Computed values

an isolated system of one neutral carbon atom and one neutral platinum atom (lowest electronic state found, relative to the separate atoms) was studied in scalar-relativistic PBE0 (remark: not checked against measurements), where its interatomic potential at 0.2 Å equals 7373.4 eV, its interatomic potential at 0.25 Å equals 4534.3 eV, its interatomic potential at 0.3 Å equals 2966.4 eV, its interatomic potential at 0.35 Å equals 1999.5 eV, its interatomic potential at 0.4 Å equals 1385.9 eV and its interatomic potential at 0.45 Å equals 988.8 eV.
Within scalar-relativistic Hartree-Fock, an isolated system of one neutral magnesium atom and one neutral palladium atom (lowest electronic state found, relative to the separate atoms) (remark: not checked against measurements) is found to have an interatomic potential at 1.1 Å of 60.32 eV, an interatomic potential at 1.2 Å of 38.47 eV, an interatomic potential at 1.3 Å of 24.48 eV, an interatomic potential at 1.4 Å of 15.49 eV, an interatomic potential at 1.5 Å of 9.758 eV and an interatomic potential at 1.6 Å of 6.066 eV.
an isolated system of one neutral vanadium atom and one neutral bromine atom (lowest electronic state found, relative to the separate atoms) was studied in scalar-relativistic Hartree-Fock (remark: not checked against measurements), where its interatomic potential at 2 Å equals -0.979 eV.
an isolated pair of neutral Br and Sn atoms (lowest electronic state found, relative to the separate atoms) was studied in scalar-relativistic MP2 (remark: not checked against measurements), where its interatomic potential at 0.9 Å equals 326.9 eV, its interatomic potential at 1 Å equals 204.7 eV, its interatomic potential at 1.1 Å equals 131.9 eV, its interatomic potential at 1.2 Å equals 86.78 eV, its interatomic potential at 1.3 Å equals 57.62 eV and its interatomic potential at 1.4 Å equals 38.04 eV.
Within scalar-relativistic PBE0, an isolated system of one neutral molybdenum atom and one neutral mercury atom (lowest electronic state found, relative to the separate atoms) (remark: not checked against measurements) is found to have an interatomic potential at 1.5 Å of 35.42 eV, an interatomic potential at 1.6 Å of 24.51 eV, an interatomic potential at 1.8 Å of 11.56 eV, an interatomic potential at 2 Å of 5.095 eV, an interatomic potential at 2.2 Å of 2.031 eV and an interatomic potential at 2.4 Å of 0.623 eV.
an isolated system of one neutral phosphorus atom and one neutral iodine atom (lowest electronic state found, relative to the separate atoms) was studied in scalar-relativistic Hartree-Fock (remark: not checked against measurements), where its interatomic potential at 2 Å equals 0.853 eV and its interatomic potential at 2.2 Å equals -0.674 eV.
Within scalar-relativistic r²SCAN, an isolated pair of neutral Mg and Cu atoms (lowest electronic state found, relative to the separate atoms) (remark: not checked against measurements) is found to have an interatomic potential at 1.6 Å of 3.278 eV, an interatomic potential at 1.8 Å of 0.672 eV, an interatomic potential at 2 Å of -0.571 eV and an interatomic potential at 2.2 Å of -1.093 eV.
Within scalar-relativistic ωB97M-V, an isolated system of one neutral potassium atom and one neutral krypton atom (lowest electronic state found, relative to the separate atoms) (remark: not checked against measurements) is found to have an interatomic potential at 0.6 Å of 733.2 eV, an interatomic potential at 0.7 Å of 460.8 eV, an interatomic potential at 0.8 Å of 305.7 eV, an interatomic potential at 0.9 Å of 206.9 eV, an interatomic potential at 1 Å of 140.7 eV and an interatomic potential at 1.1 Å of 97.40 eV.
an isolated system of one neutral titanium atom and one neutral rhodium atom (lowest electronic state found, relative to the separate atoms) was studied in scalar-relativistic PBE0 (remark: not checked against measurements), where its interatomic potential at 0.25 Å equals 10171.9 eV, its interatomic potential at 0.3 Å equals 6733.2 eV, its interatomic potential at 0.35 Å equals 4506.3 eV, its interatomic potential at 0.4 Å equals 3144.9 eV, its interatomic potential at 0.45 Å equals 2262.6 eV and its interatomic potential at 0.5 Å equals 1665.3 eV.
an isolated system of one neutral cobalt atom and one neutral palladium atom (lowest electronic state found, relative to the separate atoms) was studied in scalar-relativistic CCSD(T) (remark: not checked against measurements), where its interatomic potential at 0.7 Å equals 560.2 eV, its interatomic potential at 0.8 Å equals 322.4 eV, its interatomic potential at 0.9 Å equals 193.9 eV, its interatomic potential at 1 Å equals 119.7 eV, its interatomic potential at 1.1 Å equals 74.50 eV and its interatomic potential at 1.2 Å equals 46.21 eV.
Within scalar-relativistic MP2, an isolated system of one neutral magnesium atom and one neutral lanthanum atom (lowest electronic state found, relative to the separate atoms) (remark: not checked against measurements) is found to have an interatomic potential at 0.6 Å of 733.0 eV, an interatomic potential at 0.7 Å of 443.8 eV, an interatomic potential at 0.8 Å of 274.7 eV, an interatomic potential at 0.9 Å of 178.7 eV, an interatomic potential at 1 Å of 122.9 eV and an interatomic potential at 1.1 Å of 88.27 eV.
an isolated system of one neutral xenon atom and one neutral bismuth atom (lowest electronic state found, relative to the separate atoms) was studied in scalar-relativistic ωB97M-V (remark: not checked against measurements; lacks spin-orbit coupling, which matters here), where its interatomic potential at 3.25 Å equals 0.378 eV, its interatomic potential at 3.5 Å equals 0.151 eV, its interatomic potential at 3.75 Å equals 0.047 eV and its interatomic potential at 4 Å equals 0.004 eV.
Within scalar-relativistic Hartree-Fock, an isolated system of one neutral magnesium atom and one neutral vanadium atom (lowest electronic state found, relative to the separate atoms) (remark: not checked against measurements) is found to have an interatomic potential at 1 Å of 67.20 eV, an interatomic potential at 1.1 Å of 44.16 eV, an interatomic potential at 1.2 Å of 29.66 eV, an interatomic potential at 1.3 Å of 20.64 eV, an interatomic potential at 1.4 Å of 14.96 eV and an interatomic potential at 1.5 Å of 11.20 eV.
Within scalar-relativistic Hartree-Fock, an isolated pair of neutral B and Rb atoms (lowest electronic state found, relative to the separate atoms) (remark: not checked against measurements) is found to have an interatomic potential at 0.9 Å of 72.83 eV, an interatomic potential at 1 Å of 47.92 eV, an interatomic potential at 1.1 Å of 31.82 eV, an interatomic potential at 1.2 Å of 21.52 eV, an interatomic potential at 1.3 Å of 14.94 eV and an interatomic potential at 1.4 Å of 10.69 eV.
an isolated system of one neutral carbon atom and one neutral thallium atom (lowest electronic state found, relative to the separate atoms) was studied in scalar-relativistic LDA (remark: not checked against measurements; lacks spin-orbit coupling, which matters here), where its interatomic potential at 1.4 Å equals 6.098 eV, its interatomic potential at 1.5 Å equals 2.493 eV, its interatomic potential at 1.6 Å equals 0.255 eV, its interatomic potential at 1.8 Å equals -2.150 eV and its interatomic potential at 2 Å equals -3.270 eV.
Within scalar-relativistic Hartree-Fock, an isolated system of one neutral sodium atom and one neutral vanadium atom (lowest electronic state found, relative to the separate atoms) (remark: not checked against measurements) is found to have an interatomic potential at 0.45 Å of 769.7 eV, an interatomic potential at 0.5 Å of 557.5 eV, an interatomic potential at 0.6 Å of 314.6 eV, an interatomic potential at 0.7 Å of 195.0 eV, an interatomic potential at 0.8 Å of 130.8 eV and an interatomic potential at 0.9 Å of 90.74 eV.
an isolated pair of neutral Ar and K atoms (lowest electronic state found, relative to the separate atoms) was studied in scalar-relativistic r²SCAN (remark: not checked against measurements), where its interatomic potential at 0.15 Å equals 11829.2 eV, its interatomic potential at 0.2 Å equals 6799.3 eV, its interatomic potential at 0.25 Å equals 4357.7 eV, its interatomic potential at 0.3 Å equals 2971.0 eV, its interatomic potential at 0.35 Å equals 2045.2 eV and its interatomic potential at 0.4 Å equals 1455.2 eV.
Within scalar-relativistic PBE0, an isolated system of one neutral krypton atom and one neutral gold atom (lowest electronic state found, relative to the separate atoms) (remark: not checked against measurements) is found to have an interatomic potential at 0.35 Å of 9694.0 eV, an interatomic potential at 0.4 Å of 6687.3 eV, an interatomic potential at 0.45 Å of 4714.1 eV, an interatomic potential at 0.5 Å of 3350.9 eV, an interatomic potential at 0.6 Å of 1787.5 eV and an interatomic potential at 0.7 Å of 1034.9 eV.
Within scalar-relativistic CCSD(T), an isolated pair of neutral S and K atoms (lowest electronic state found, relative to the separate atoms) (remark: not checked against measurements) is found to have an interatomic potential at 0.45 Å of 971.0 eV, an interatomic potential at 0.5 Å of 730.2 eV, an interatomic potential at 0.6 Å of 445.7 eV, an interatomic potential at 0.7 Å of 294.8 eV, an interatomic potential at 0.8 Å of 199.6 eV and an interatomic potential at 0.9 Å of 130.7 eV.
an isolated system of one neutral ruthenium atom and one neutral gold atom (lowest electronic state found, relative to the separate atoms) was studied in scalar-relativistic Hartree-Fock (remark: not checked against measurements), where its interatomic potential at 0.9 Å equals 431.7 eV, its interatomic potential at 1 Å equals 264.1 eV, its interatomic potential at 1.1 Å equals 165.5 eV, its interatomic potential at 1.2 Å equals 106.2 eV, its interatomic potential at 1.3 Å equals 69.94 eV and its interatomic potential at 1.4 Å equals 46.61 eV.
Within scalar-relativistic r²SCAN, an isolated system of one neutral titanium atom and one neutral iridium atom (lowest electronic state found, relative to the separate atoms) (remark: not checked against measurements; r2SCAN's free Ti atom has a configuration that isn't the lowest in CCSD(T); lacks spin-orbit coupling, which matters here) is found to have an interatomic potential at 1.6 Å of -1.007 eV and an interatomic potential at 1.8 Å of -4.672 eV.
an isolated system of one neutral vanadium atom and one neutral osmium atom (lowest electronic state found, relative to the separate atoms) was studied in scalar-relativistic r²SCAN (remark: not checked against measurements), where its interatomic potential at 0.3 Å equals 9726.2 eV, its interatomic potential at 0.35 Å equals 6488.6 eV, its interatomic potential at 0.4 Å equals 4422.4 eV, its interatomic potential at 0.45 Å equals 3089.3 eV, its interatomic potential at 0.5 Å equals 2217.5 eV and its interatomic potential at 0.6 Å equals 1210.5 eV.
an isolated pair of neutral Li and Xe atoms (lowest electronic state found, relative to the separate atoms) was studied in scalar-relativistic r²SCAN (remark: not checked against measurements), where its interatomic potential at 1.4 Å equals 12.86 eV, its interatomic potential at 1.5 Å equals 9.233 eV, its interatomic potential at 1.6 Å equals 6.594 eV, its interatomic potential at 1.8 Å equals 3.329 eV, its interatomic potential at 2 Å equals 1.680 eV and its interatomic potential at 2.2 Å equals 0.864 eV.
Within scalar-relativistic CCSD(T), an isolated system of one neutral titanium atom and one neutral tin atom (lowest electronic state found, relative to the separate atoms) (remark: not checked against measurements) is found to have an interatomic potential at 0.25 Å of 11233.7 eV, an interatomic potential at 0.3 Å of 7277.3 eV, an interatomic potential at 0.35 Å of 4903.3 eV, an interatomic potential at 0.4 Å of 3436.9 eV, an interatomic potential at 0.45 Å of 2490.2 eV and an interatomic potential at 0.5 Å of 1856.7 eV.